Calculated properties

Calculations on the reaction O-H* + Ru(tmm)(CO)3 → O-Ru(CO)3(tmm·H)* (Ru(tmm)(CO)3 = tricarbonyl(trimethylenemethane)ruthenium) at a full inhibitor layer of benzoic acid (bound by PhCOOH + OH* → C7H5O2* + H2O; 3.4 per nm²), less one molecule per cell, on amorphous SiO$_2$ with 4.1 OH/nm² (1.45 nm² surface unit cell, gas-phase pressure of 10 Pa) with transition-state theory on optB88-vdW//r2SCAN+rVV10 (remark: not checked against measurements; one patch of a glass that a learned potential made; the slab has a lower form; with estimated vibrations) yield a log10 of the first-order rate constant for reaction of the adsorbed species, in s⁻¹, at 250 °C of -6.1.
With HSE06-D3(BJ)//r2SCAN+rVV10, we obtain for the reaction O-[C3H9Si]* + GaCl3 → O-GaCl2* + [C3H9Si]Cl at a full inhibitor layer of (dimethylamino)trimethylsilane (bound by SiMe3(NMe2) + H* → SiC3H9* + C2H7N; 2.5 per nm²), less one molecule per cell, on amorphous HfO$_2$ with 6.7 OH/nm² (1.19 nm² supercell) (remark: not checked against measurements; one patch of a glass that a learned potential made) an apparent activation energy relative to the separated reactants of 0.25 eV, a reaction energy before product desorption, relative to the separated reactants of -0.55 eV and a reaction energy to the fully separated products, referenced to the separated reactants of 0.07 eV.
With optB88-vdW//r2SCAN+rVV10, we obtain for tetrakis(dimethylamido)hafnium adsorbed on a full inhibitor layer of aniline (bound by aniline → C6H6N* + ½ H2; 4.0 per nm²), less one molecule per cell, on Ru(0001)-(2×2)-O (0.25 ML, hcp sites) (1.76 nm² supercell) (remark: not checked against measurements) a molecular ΔE$_{ads}$ (negative for binding) of -1.33 eV.
With transition-state theory on rev-vdW-DF2//r2SCAN+rVV10, we obtain for the reaction Hf(NMe2)4 → C8H23HfN4* + H* (by C-H scission; Hf(NMe2)4 = tetrakis(dimethylamido)hafnium) at a full inhibitor layer of butylsilane (bound by SiH3(nBu) → SiC4H11* + ½ H2; 4.7 per nm²) on bare W(110) surface (1.48 nm² surface unit cell, gas-phase pressure of 10 Pa) (remark: not checked against measurements; with estimated vibrations) an Arrhenius activation energy E$_a$ with the adsorbed state as initial state, T = 250 °C of 2.67 eV, a log10 of the first-order rate constant for reaction of the adsorbed species, in s⁻¹, at 250 °C of -17.2 and a log10 of the reactive uptake coefficient at 250 °C of -32.2.
Calculations on the reaction CoCp(CO)2 → Co(CO)2* + C5H5* (CoCp(CO)2 = dicarbonyl(cyclopentadienyl)cobalt) at a full inhibitor layer of aniline (bound by aniline → C6H6N* + ½ H2; 5.4 per nm²), less one molecule per cell, on bare Cu(111) surface (1.48 nm² supercell) with r2SCAN+rVV10 (remark: not checked against measurements; from a constrained structure, not a true saddle; the inhibitors move aside, over an unknown barrier) yield an apparent activation energy relative to the separated reactants of 2.68 eV, a ΔE‡ (from the adsorbed state) of 3.13 eV and an inhibitor-induced shift in transition-state energy (inhibited minus uninhibited surface, each at its best site) of 3.41 eV.
With transition-state theory on rev-vdW-DF2//r2SCAN+rVV10, we obtain for the reaction Mo(CO)6 → Mo(CO)5* + CO* at a full inhibitor layer of 2,2,6,6-tetramethyl-3,5-heptanedione (enol) (bound by Hthd → C11H19O2* + ½ H2; 1.7 per nm²) on clean TiN(100) (1.78 nm² surface unit cell, gas-phase pressure of 10 Pa) (remark: not checked against measurements; an unconfirmed saddle; with estimated vibrations) a lg(k$_{rev}$/s⁻¹), T = 250 °C of 10.4.